Computed values

crystal & symmetry & functional & directionally averaged hole effective mass (harmonic mean) [m0] & G$_{VRH}$ [GPa] & Young's modulus (Voigt–Reuss–Hill average) [GPa] & C11 [GPa] & C12 [GPa] \\
\hline
CsIrS2 & R-3m & DFT (PBEsol) & 0.719 & 45.25 & 113.8 & 178.3 & 51.13 \\